DFT results

Crystal & Case & Functional & Remark & Lower limit of log10 of the uptake rate on TiN(100) over that on SiO2 (150 °C) & Upper limit of log10 of the uptake rate on TiN(100) over that on SiO2 (150 °C) \\
\hline
bare TiN(100) versus amorphous SiO2 with 4.1 OH per nm² & initial uptake of (2,4-dimethylpentadienyl)(ethylcyclopentadienyl)ruthenium after the inhibitor butanal (100 Pa; a full layer wherever it stays), precursor at 10 Pa & transition-state theory on r²SCAN+rVV10 (no better than guessing on published processes) & this method missed its lab check on sticking probabilities; first steps on ideal surfaces, not a film's selectivity; one patch of a glass that a learned potential made; the limits are for a further step that takes 1 s or no time; the slab has a lower form; this approach missed its lab check on selectivity; uptake on SiO2 is rough; uptake on TiN(100) may be too low & -72.9 & -65.1 \\